Computed values

According to harmonic transition-state theory on optB88-vdW//rev-vdW-DF2, CH2C* → CH2* + C* on Ru(0001) (remark: the same calculation in rev-vdW-DF2 missed its lab check on barriers) has a 200 °C forward rate constant, log10(k/s⁻¹) of -2.2, a 300 °C forward rate constant, log10(k/s⁻¹) of 0.5, a 400 °C forward rate constant, log10(k/s⁻¹) of 2.4 and a log10 of the site-normalized backward rate constant in s⁻¹ at unit coverages, 300 °C of 2.1.
At the HSE06-D3//r2SCAN+rVV10 level, SiH2I2-adsorbed α-cristobalite SiO2 (101) surface, 4.9 single silanol groups/nm² (molecular adsorbate, areal density 0.61 nm⁻²) (remark: the same calculation in r2SCAN+rVV10 missed its lab check) shows an adsorption energy, negative when adsorption is favourable of -0.68 eV.
At the HSE06-D3(BJ)//r2SCAN+rVV10 level, the ligand transfer F* + SiCl3(CH3) → Cl* + SiFCl2(CH3), which hands Cl to a top Hf atom (originally bonded to 5 F and 3 O) on fluorinated (-111) surface of monoclinic HfO2 with 18.3 F atoms per nm² (cell area 1.31 nm²) (remark: r2SCAN+rVV10 missed its lab check on barriers; the starting site has a lower form; the surface is metastable, as it has a lower form) shows a reaction barrier with respect to the adsorbed reactant of 1.11 eV, an ETS − E_separated reactants of 0.50 eV and a reverse activation energy from the adsorbed products of 0.85 eV.
At the DFT-LDA level, a perovskite cell of 4 SrTiO3 units with 1 of its titanium atoms replaced by hafnium ((111) epilayer, in-plane strain ε∥ = -2%, space group P1, pseudocubic a ≤ b ≤ c) (remark: not checked against measurements; for one orientation of the dopants; omits the quantum motion that keeps real SrTiO3 non-polar; includes local shifts around the defects) shows a mean Ti polar displacement along the a axis of 0.001 Å, an avg. Ti polar shift ∥ b of 0.005 Å and a mean Ti polar displacement ⟨uc⟩ of 0.043 Å.
According to r2SCAN+rVV10, a C atom (bonded to 3 H and N; one of 2 alike) of gaseous (3-dimethylaminopropyl)dimethylindium (InMe2(dmp)) (isolated-molecule calculation) has a length of the shortest carbon–hydrogen bond of 1.09 Å, a longest C–H bond length of 1.10 Å and an interatomic distance between bonded C and N atoms of 1.47 Å.
At the r2SCAN + a wind-force scattering model level, a single Al self-diffusion hop by the vacancy mechanism in Al3V (vanadium trialuminide) (I4/mmm) (initial site Al 2b, final site Al 4d, hop distance 2.78 Å, jump vector [-0.5, 0, -0.25] in crystal coordinates, Strukturbericht D0_22) (remark: this method missed its lab check; the scattering model may not suit this case; may be far off, as the crystal has few carriers; the calculated sign isn't robust; its sign is often wrong in transition metals) shows an electron-wind coefficient K = Z*_wind ρ for current along the jump (negative for a push along the electron flow) of -36 μΩ·cm, a product of resistivity and wind effective charge number, K, current along the c axis (negative if the atom is pushed with the electrons) of -41 μΩ·cm and an electron-wind coefficient K, wind effective charge times resistivity, for current perpendicular to c (negative for a force along the electron flow) of -29 μΩ·cm.
At the HSE06 on r2SCAN+rVV10 geometries level, Ce-substituted ZrO2 (monoclinic, P21/c) with a Ce cation fraction of 6.25% (lattice-matched to the polar phase's (111) plane under +2% biaxial strain, own minimum-energy orientation, cation disorder from a single Zr30Ce2O64 SQS) (remark: not checked against measurements) shows a calculated Eg (counting any defect levels) of 4.23 eV.
According to RPBE//r2SCAN+rVV10, the removal of one surface atom as NiI2(g) on initially bare NiAl(110), after adsorbing 13.0 I per nm² (0.92 nm² cell) (remark: not checked against measurements; a rebuilt layer, which a real surface needn't reach; an upper bound) has a removal energy of the most easily removed site found, with surface species providing any ligands of -0.20 eV.
According to ωB97M-V//ωB97X-D3(BJ), I⁺ elimination from CFCl2I⁺ in vacuum to yield CFCl2 (remark: not checked against measurements) has a dissociation energy D_0 of 2.26 eV.
According to LAK on r2SCAN geometries, an In atom (bonded to 5 O; to 6 O without the defect; 2.90 Å from the defect) at interstitial H (charge +1; as a hydroxyl; nearest metals Zn at 2.4 Å, In at 2.7 Å, In at 2.9 Å, Zn at 2.9 Å and In at 2.9 Å) in InGaZnO4 in the amorphous state (remark: such values missed their lab check, which had only other elements; a learned potential made the glass; includes a lasting rearrangement of the glass) has a ¹¹⁵In C_Q of 246 MHz.
According to ωB97X-D3(BJ), gaseous CFBrI (name: bromofluoroiodomethyl radical) has a ZPVE of 0.201 eV.
At the transition-state theory on ωB97M-V//PBE0-D3(BJ) level, the gas-phase reaction Sn(hmds)2 + NH3 → Sn(NH2)(hmds) + SiMe3(NHSiMe3) (hmds: bis(trimethylsilyl)amido) (remark: not checked against measurements; the barrier from the reactants' complex may be much higher) shows a log10 of the pseudo-first-order rate coefficient (s⁻¹) at 200 °C under 100 Pa of the co-reactant of 0.5, a log10 of the pseudo-first-order rate coefficient (s⁻¹) at 300 °C under 100 Pa of the co-reactant of 0.8 and a log10 of the pseudo-first-order rate coefficient (s⁻¹) at 400 °C under 100 Pa of the co-reactant of 1.0.